DFT results

According to the study of a defect (r2SCAN+rVV10, against HSE06's band edges), Be on Al's site in AlRhBr2Cl4 (C2/c) has a dopant's formation energy in mid-gap of 1.58 eV. According to the study of a defect (r2SCAN, against HSE06's band edges, with one trapped carrier's self-interaction removed), a gallium-on-germanium substitution (GaGe) in GeS₂ (I-42d) has a dopant's formation energy in mid-gap of 0.13 eV. At the the study of a defect (r2SCAN, against HSE06's band edges, with one trapped carrier's self-interaction removed) level, a potassium-on-barium substitution (KBa) in Ruddlesden-Popper Ba₂SnO₄ (I4/mmm) shows a dopant's formation energy in mid-gap of -0.13 eV. According to the study of a defect (r2SCAN, against HSE06's band edges), a beryllium-on-aluminum substitution (BeAl) in ordered Cs₀.₅Rb₀.₅Ga₀.₅Al₀.₅Se₂ (C2) has a dopant's formation energy in mid-gap of -0.10 eV. According to the study of a defect (r2SCAN, against HSE06's band edges), a sodium-on-calcium substitution (NaCa) in Ba₄Sr₄Ca₄H₅F₁₉ (P3m1) has a dopant's formation energy in mid-gap of 1.23 eV. According to the study of a defect (r2SCAN, against HSE06's band edges, with one trapped carrier's self-interaction removed), a lithium-on-beryllium substitution (LiBe) in Be₂GaPN₄ (I-4) has a dopant's formation energy in mid-gap of 0.56 eV. According to the study of a defect (r2SCAN+rVV10, against HSE06's band edges), a gallium-on-germanium substitution (GaGe) in Cu₂Zn₂Ge₃I₁₂ (P-1) has a dopant's formation energy in mid-gap of 0.78 eV. According to the study of a defect (r2SCAN, against HSE06's band edges, with one trapped carrier's self-interaction removed), a lithium-on-magnesium substitution (LiMg) in ordered Mg₀.₇₅Zn₀.₂₅S (P-43m) has a dopant's formation energy in mid-gap of 0.19 eV. According to the study of a defect (r2SCAN, against HSE06's band edges, with one trapped carrier's self-interaction removed), Ga on Ge's site in HgZnGe2O6 (C2/c) has a dopant's formation energy in mid-gap of 1.18 eV. According to the study of a defect (r2SCAN, against HSE06's band edges), Ge on As's site in K3Ta2As4O12Cl (P-3) has a dopant's formation energy in mid-gap of 0.95 eV. At the the study of a defect (r2SCAN+rVV10, against HSE06's band edges, with one trapped carrier's self-interaction removed) level, Li on Zn's site in CdZn2O3 (Cmc21) shows a dopant's formation energy in mid-gap of 1.08 eV. According to the study of a defect (r2SCAN, against HSE06's band edges, with one trapped carrier's self-interaction removed), a sodium-on-calcium substitution (NaCa) in Ca₃B₂N₄ (I2₁3) has a dopant's formation energy in mid-gap of 2.88 eV.